Computed values

Task: estimate the HSE06 ΔSCF on r²SCAN+rVV10 geometries result for a surface Zr atom (bonded to 6 O, and to O of the adsorbate; 0.8 Å below the adsorbate-free surface's top heavy atom) beside adsorbed atomic O on bare monoclinic ZrO2(-111) (coverage 0.75 per nm²) (remark: its lab check passed, but had no case like this; its calibration, in a metal, may not carry over; less sure for a transition metal in a compound).
Answer: Zr 3d5/2 core-level binding energy (CLBE, from the surface's pre-adsorption vacuum level, aligned to one measured peak) 186.66 eV